* hexagonal LaNiSn [P63/mmc]: PET-OMat-S (machine-learned potential) elastic constant C44 27.54 GPa, Poisson's ratio (Hill) 0.420
* Cs2Al2As2S [C2/m], on the lattice of Cs2Al2P2S: HSE06 computed energy band gap 2.29 eV
* tetragonal ordered Mg1.5Zn0.5Ag [P4/mmm]: PBEsol formation energy from the elements -0.19 eV/atom
* tetragonal Sc2AlN3 [I4/mmm], ε_biax = -1% in the (001) plane: PBEsol computed energy band gap 0.15 eV
* tetragonal CaFe2Si2 [I4/mmm], +2% strain along the [100] axis, no transverse cell relaxation: HSE06 density of electronic states g(E) within roughly 0.2 eV on either side of the Fermi level 0.398 states/eV per atom, electron spin polarization in an energy window around EF -21.79 %, highest spin moment of any atom 3.068 μB
* tetragonal BaSnN2 [I-42d]: PBEsol formation energy from the elements -0.41 eV/atom
* orthorhombic BaMg2O3 [Immm], at p = 2 GPa: DSH computed Eg (direct) 6.375 eV
* trigonal Li2SrCaSb2 [P-3m1]: r²SCAN computed energy band gap 0.83 eV
* monoclinic HgPbS2 [Cm]: BEEF-vdW directional harmonic mean hole mass ⟨1/mh*⟩⁻¹ 0.488 mₑ
* rhombohedral GaAlNP [R3m]: r²SCAN formation energy from the elements -0.54 eV/atom
* orthorhombic ZrPt2 [Immm], in the NbPt2 lattice: PET-MAD-S 1.6 (machine-learned potential) min. optical phonon freq. at Γ (imag. as negative) 97.77 cm⁻¹
* orthorhombic BeZn3S2Se2 [Amm2]: PBEsol isotropic aggregate VS 2.791 km/s, Debye temperature from elastic constants 345.3 K